Compound; Space group; Theory; Remark; Result
TiMnRhGe; F-43m; MS2; -; formation enthalpy -0.72 eV/atom
La4Bi3Te; Pmmm; r2SCAN+SOC; doubtful: it includes the strain energy of another functional's geometry; energy relative to the I4/mmm ordering 2.240 meV atom⁻¹